{"compound": "Cu", "space_group": "Fm-3m", "system": "freestanding 0.62-nm-thick (111)-oriented thin film, thickness: 3 atomic layers, adsorbate: F (ordered, top side only), coverage: 9 atoms/nm²", "method": "r2SCAN", "remark": "not checked against measurements", "energy of adsorption per fluorine atom from 1/2 F2, negative when bound, neglecting zero-point vibrations [eV]": -2.95}